{"formula": "Nb", "sg": "Im-3m", "case": "Mn migration by the vacancy mechanism, path: the lowest for long-range travel, on Nb's site, paired with a vacancy of Nb", "xc": "DFT (PBEsol)", "remark": "this method makes the host too soft in shear; an unconfirmed saddle; this method missed its lab check", "rate of change of the diffusion barrier with equibiaxial tensile strain in the (110) plane, lowest value over orientations [meV/%]": -76, "strain derivative of the migration barrier for biaxial strain in the (110) plane (tensile positive), maximum over orientations [meV/%]": 29, "strain sensitivity of the diffusion (migration) barrier, ∂Em/∂ε, uniaxial stress along [100], tension positive [meV/%]": -15}